glassy silicon aluminum boron oxide (Al/(Si+Al+B) = 0.31, B/(Si+Al+B) = 0.17) / r2SCAN+rVV10 (remark: a learned potential made the glass) / density: 2.358 g/cm³ / Young's modulus: 70.7 GPa / mean coordination of the cations: 3.88 / mean bond length: 1.635 Å / formation energy: -2.92 eV/atom
glassy Ga–Ge–Te–Se (24 at.% Ga, 5 at.% Ge, 42 at.% Te and 29 at.% Se) / r2SCAN+rVV10 (remark: a learned potential made the glass) / density: 5.146 g/cm³ / Young's modulus: 23.9 GPa / mean coordination: 2.86 / mean bond length: 2.578 Å / formation energy: -0.275 eV/atom
amorphous Ti70Ca24W6 / DFT-r2SCAN (remark: a learned potential made the glass) / density: 3.945 g/cm³ / mean coordination: 11.9 / mean bond length: 3.116 Å / formation energy: 0.270 eV/atom
amorphous Zn60Sn31In9 oxide / r2SCAN+rVV10 (remark: a learned potential made the glass) / density: 6.185 g/cm³ / Young's modulus: 108 GPa / mean coordination of the cations: 4.91 / mean bond length: 2.039 Å / formation energy: -1.66 eV/atom
amorphous Ge40Si20S40 / a learned potential / density: 2.999 g/cm³ / number density: 38.03 atoms/nm³ / mean coordination: 3.161
glassy Mo–W–Ti–B (31 at.% Mo, 19 at.% W, 10 at.% Ti and 40 at.% B) / DFT-r2SCAN (remark: a learned potential made the glass) / density: 10.17 g/cm³ / mean coordination: 11.6 / mean bond length: 2.561 Å / formation energy: -0.142 eV/atom
glassy hafnium tantalum niobium zirconium oxide (Ta/(Hf+Ta+Nb+Zr) = 0.29, Nb/(Hf+Ta+Nb+Zr) = 0.16, Zr/(Hf+Ta+Nb+Zr) = 0.15) / r2SCAN+rVV10 (remark: a learned potential made the glass) / density: 7.350 g/cm³ / Young's modulus: 119 GPa / mean coordination of the cations: 6.08 / mean bond length: 2.049 Å / formation energy: -3.34 eV/atom
glassy tantalum bismuth oxide (Bi/(Ta+Bi) = 0.26) / r2SCAN+rVV10 (remark: a learned potential made the glass) / density: 8.017 g/cm³ / Young's modulus: 84.6 GPa / mean coordination of the cations: 5.72 / mean bond length: 2.059 Å / formation energy: -2.71 eV/atom